First-principles data

* CoPtCu6 (P-6m2, no. 187): MACE-MPA-0 (machine-learned potential) shear modulus (VRH average) 51.18 GPa, VRH Young's modulus 137.9 GPa, C11 223.6 GPa, C12 133.0 GPa, C13 92.85 GPa, C33 265.9 GPa
* Si7C (P-43m, no. 215): PET-OMat-S (machine-learned potential) shear modulus (VRH average) 65.29 GPa, VRH Young's modulus 161.5 GPa, C11 167.1 GPa, C12 69.91 GPa, C44 79.59 GPa, ν (Hill average) 0.237
* SrNbO3 (Pm-3m, no. 221), same cell size and shape as SrFeO3: PBEsol shear modulus (VRH average) 127.4 GPa, VRH Young's modulus 343.8 GPa, C11 768.1 GPa, C12 184.8 GPa, C44 67.62 GPa, ν (Hill average) 0.349
* Mg5S2Se2Te (I4mm, no. 107): PET-MAD-S 1.6 (machine-learned potential) shear modulus (VRH average) 37.69 GPa, VRH Young's modulus 92.33 GPa, C11 122.6 GPa, C12 28.16 GPa, C13 34.33 GPa, C33 74.85 GPa
* In4P2AsSb (P-42m, no. 111): MACE-MPA-0+D3(BJ) (machine-learned potential) shear modulus (VRH average) 21.67 GPa, VRH Young's modulus 58.00 GPa, C11 77.72 GPa, C12 52.25 GPa, C13 50.89 GPa, C33 74.91 GPa
* Tl3Ga3Se5Te (Cm, no. 8): PET-OMAD-S+D3(BJ) (machine-learned potential) shear modulus (VRH average) 17.99 GPa, VRH Young's modulus 45.87 GPa, ν (Hill average) 0.275
* W8CoNiSi2 (P422, no. 89): MACE-MPA-0 (machine-learned potential) shear modulus (VRH average) 120.7 GPa, VRH Young's modulus 321.5 GPa, C11 470.3 GPa, C12 286.1 GPa, C13 230.0 GPa, C33 443.9 GPa
* VCrB7C (Pm, no. 6): MACE-MPA-0 (machine-learned potential) shear modulus (VRH average) 202.1 GPa, VRH Young's modulus 493.7 GPa